First-principles data

Within G₀W₀@r2SCAN (with r2SCAN's spin-orbit coupling added), zinc-blende magnesium selenide in F-43m, No. 216 is found to have a calculated direct bandgap Eg,dir (G0W0 with SOC) of 4.50 eV and a calculated energy of the minimum direct gap above Eg in G₀W₀ with SO coupling of 0.00 eV.

VKOF₄ in P2₁/c, No. 14 was studied in G₀W₀@r2SCAN, where its calculated direct bandgap Eg,dir (G0W0 with SOC) equals 7.30 eV and its calculated energy of the minimum direct gap above Eg in G₀W₀ with SO coupling equals 0.00 eV.

Within G₀W₀@r2SCAN (with r2SCAN's spin-orbit coupling added), AlSiTe3 in P-31m is found to have a calculated direct bandgap Eg,dir (G0W0 with SOC) of 1.77 eV and a calculated energy of the minimum direct gap above Eg in G₀W₀ with SO coupling of 0.13 eV.

Zn₂GeTe₄ in I-42m, No. 121 was studied in G₀W₀@r2SCAN (with r2SCAN's spin-orbit coupling added), where its calculated direct bandgap Eg,dir (G0W0 with SOC) equals 1.54 eV and its calculated energy of the minimum direct gap above Eg in G₀W₀ with SO coupling equals 0.41 eV.

Ga2AlN3 in Cmc21 was studied in G₀W₀@r2SCAN (with r2SCAN's spin-orbit coupling added), where its calculated direct bandgap Eg,dir (G0W0 with SOC) equals 4.42 eV and its calculated energy of the minimum direct gap above Eg in G₀W₀ with SO coupling equals 0.00 eV.

Within G₀W₀@r2SCAN (with r2SCAN's spin-orbit coupling added), As₂TeSe₂ in C2/m, No. 12 is found to have a calculated direct bandgap Eg,dir (G0W0 with SOC) of 1.10 eV and a calculated energy of the minimum direct gap above Eg in G₀W₀ with SO coupling of 0.13 eV.

Within G₀W₀@r2SCAN (with r2SCAN's spin-orbit coupling added), PbFCl-type strontium chloride fluoride is found to have a calculated direct bandgap Eg,dir (G0W0 with SOC) of 9.20 eV and a calculated energy of the minimum direct gap above Eg in G₀W₀ with SO coupling of 0.00 eV.

Within G₀W₀@r2SCAN (with r2SCAN's spin-orbit coupling added), ZnBeO₂ (zinc beryllium oxide) in I-42d, No. 122 is found to have a calculated direct bandgap Eg,dir (G0W0 with SOC) of 5.51 eV and a calculated energy of the minimum direct gap above Eg in G₀W₀ with SO coupling of 0.00 eV.

hafnium trisulphide (HfS₃) in P2₁/m, No. 11 was studied in G₀W₀@r2SCAN (with r2SCAN's spin-orbit coupling added), where its calculated direct bandgap Eg,dir (G0W0 with SOC) equals 2.40 eV and its calculated energy of the minimum direct gap above Eg in G₀W₀ with SO coupling equals 0.04 eV.

thortveitite-type indium digermanate in C2/m, No. 12 was studied in G₀W₀@r2SCAN (with r2SCAN's spin-orbit coupling added), where its calculated direct bandgap Eg,dir (G0W0 with SOC) equals 4.49 eV and its calculated energy of the minimum direct gap above Eg in G₀W₀ with SO coupling equals 0.00 eV.

ordered Mg₀.₄Zn₀.₆Se₀.₂S₀.₈ in I-4m2, No. 119 was studied in G₀W₀@r2SCAN (with r2SCAN's spin-orbit coupling added), where its calculated direct bandgap Eg,dir (G0W0 with SOC) equals 4.01 eV and its calculated energy of the minimum direct gap above Eg in G₀W₀ with SO coupling equals 0.00 eV.

MgAl2SiN4 in Pmn21 was studied in G₀W₀@r2SCAN, where its calculated direct bandgap Eg,dir (G0W0 with SOC) equals 6.56 eV and its calculated energy of the minimum direct gap above Eg in G₀W₀ with SO coupling equals 0.16 eV.